Simulation summary

1. SiC (space group P6_3mc, no. 186), (0001) cleavage through a layer of interstitial H, 4H polytype, H coverage 6.1 nm⁻² (1 per 2 primitive cells of the plane), neutral cell, cleaved between atomic planes 1.89 Å apart, Si-terminated on one side and C-terminated on the other: PBEsol on rescaled r²SCAN geometries (remark: not checked against measurements; may depend on the slab's thickness) change in relaxed ideal work of fracture per H atom (energy at the new surface minus that in the bulk, negative if embrittling) -4.77 eV, relative shift of the relaxed separation work from the pure-crystal value -62.8 %, relaxed cleavage energy (sum over both faces) 2.75 J/m2